Calculated properties

MoCaLi<sub>2</sub>Cl<sub>8</sub> (P-1) by r2SCAN+U+rVV10 → m<sub>h</sub>* (5° from a*) 9.6 m0, hole effective mass m<sub>h</sub>* at 4° from [010] 39 m0
Cr<sub>2</sub>Ca<sub>2</sub>O<sub>5</sub> (Ima2) by r2SCAN+U → hole effective mass along the a axis 1.2 m0, effective hole mass along the crystallographic c axis 4.1 m0, b-axis hole effective mass 5.1 m0
PtLi<sub>2</sub>H<sub>4</sub> (I4/mmm) by DFT-r2SCAN → m* of holes parallel to the (001) plane 4.5 m0, effective hole mass along the crystallographic c axis 0.74 m0
MnCaKCl<sub>6</sub> (C2/c) by r2SCAN+U+rVV10 → hole eff. mass (28° from a) 7.2 m0, b-axis hole effective mass 29 m0, hole effective mass at 2° from [101] 33 m0
BaCuSF (P4/nmm) by DFT-r2SCAN → m* of holes parallel to the (001) plane 0.86 m0
RbLiCrCl6 (C2) by r2SCAN+U+rVV10 → m<sub>h</sub>* (4° from a*) 2.6 m0, b-axis hole effective mass 11 m0, valence-band hole effective mass at an angle of 4° to c 32 m0
ZrGa<sub>3</sub>Cl<sub>7</sub> (Cm) by r2SCAN+rVV10 → effective hole mass along the crystallographic c axis 0.59 m0, b-axis hole effective mass 1.8 m0, m<sub>h</sub>* (⊥ bc plane) 8.6 m0
OsBr<sub>6</sub>Cl<sub>2</sub> (P2<sub>1</sub>/c) by r2SCAN+rVV10 → m<sub>h</sub>* (25° from a*) 1.6 m0, b-axis hole effective mass 2.1 m0
ThPb<sub>2</sub>F<sub>8</sub> (C2/m) by r2SCAN+rVV10 → b-axis hole effective mass 3.8 m0, m<sub>h</sub>* (9° from a*) 4.8 m0, valence-band hole effective mass at an angle of 9° to c 5.7 m0
CsBiCrCl6 (C2) by r2SCAN+U+rVV10 → hole eff. mass (10° from a) 11 m0
C<sub>16</sub>H<sub>28</sub>N<sub>10</sub>O<sub>10</sub>Zn (P-1) by r2SCAN+rVV10 → hole effective mass along the a axis 2.0 m0
TiNaKO<sub>3</sub> (C2/c) by DFT-r2SCAN → hole effective mass at 6° from the normal to the ab plane 1.7 m0, hole eff. mass (6° from a) 2.2 m0, b-axis hole effective mass 47 m0
K2ThI2Br4 (I4/mmm) by r2SCAN+rVV10 → m* of holes parallel to the (001) plane 3.0 m0, effective hole mass along the crystallographic c axis 0.70 m0
Rb2NaAmCl6 (C2/m) by r2SCAN+rVV10 → b-axis hole effective mass 5.6 m0, hole effective mass at 17° from the normal to the ab plane 25 m0
BiSO<sub>3</sub>F (P2<sub>1</sub>/m) by DFT-r2SCAN → m<sub>h</sub>* (⊥ bc plane) 1.1 m0, effective hole mass along the crystallographic c axis 3.5 m0, b-axis hole effective mass 4.3 m0
NaP<sub>5</sub> (Pnma) by DFT-r2SCAN → hole effective mass along the a axis 0.55 m0, b-axis hole effective mass 0.66 m0, effective hole mass along the crystallographic c axis 0.79 m0
Ga<sub>2</sub>LiKCs<sub>4</sub>F<sub>12</sub> (R-3m) by DFT-r2SCAN → m* of holes parallel to the (001) plane 44 m0
MnF<sub>5</sub> (Pnma) by r2SCAN+U+rVV10 → hole effective mass along the a axis 2.7 m0, b-axis hole effective mass 2.9 m0, effective hole mass along the crystallographic c axis 36 m0
NaAuPaTe3 (P21/m) by r2SCAN+rVV10 → hole effective mass at 4° from [101] 12 m0, b-axis hole effective mass 46 m0
CsH (Cmcm) by r2SCAN+rVV10 → effective hole mass along the crystallographic c axis 0.63 m0, b-axis hole effective mass 1.0 m0, hole effective mass along the a axis 1.4 m0
C<sub>32</sub>H<sub>30</sub>O<sub>8</sub>S<sub>2</sub> (P-1) by r2SCAN+rVV10 → hole effective mass along the a axis 2.1 m0
SnBeTl<sub>2</sub>F<sub>6</sub> (P1) by DFT-r2SCAN → hole effective mass at 18° from the normal to the ab plane 1.4 m0, hole effective mass at 13° from [110] 2.0 m0, hole effective mass at 16° from [1−10] 5.0 m0
NpRb<sub>3</sub>Sb<sub>3</sub>Se<sub>8</sub> (R-3m) by r2SCAN+rVV10 → m* of holes parallel to the (001) plane 0.60 m0, effective hole mass along the crystallographic c axis 3.7 m0
Cu<sub>2</sub>BaTe<sub>2</sub> (Fddd) by r2SCAN+rVV10 → hole effective mass along the a axis 0.20 m0, effective hole mass along the crystallographic c axis 0.90 m0, b-axis hole effective mass 2.0 m0
CoPuO<sub>6</sub>H<sub>2</sub> (P-1) by r2SCAN+U → hole effective mass m<sub>h</sub>* at 16° from the b* axis 1.4 m0, valence-band hole effective mass at an angle of 15° to c 3.9 m0, hole eff. mass (16° from a) 5.8 m0
RbNiCl3 (P63/mmc) by r2SCAN+U → m* of holes parallel to the (001) plane 4.1 m0, effective hole mass along the crystallographic c axis 5.5 m0
Bi2ZnMnO6 (P4mm) by r2SCAN+U → m* of holes parallel to the (001) plane 0.76 m0, effective hole mass along the crystallographic c axis 41 m0
CsTlAs (C2/m) by r2SCAN+rVV10 → valence-band hole effective mass at an angle of 11° to c 0.22 m0, b-axis hole effective mass 0.66 m0, m<sub>h</sub>* (11° from a*) 4.2 m0
Ba2Cu(BO3)2 (C2/m, monoclinic) by DFT-r2SCAN → b-axis hole effective mass 2.8 m0
ScAuO<sub>2</sub> (R-3m) by DFT-r2SCAN → m* of holes parallel to the (001) plane 0.36 m0, effective hole mass along the crystallographic c axis 1.7 m0
Ca<sub>2</sub>Te<sub>2</sub>O<sub>7</sub> (Cm) by DFT-r2SCAN → hole eff. mass (3° from a) 2.3 m0, hole effective mass at 3° from the normal to the ab plane 3.2 m0, b-axis hole effective mass 14 m0
GePTe (Pnna) by r2SCAN+rVV10 → hole effective mass along the a axis 0.99 m0, b-axis hole effective mass 1.5 m0, effective hole mass along the crystallographic c axis 2.2 m0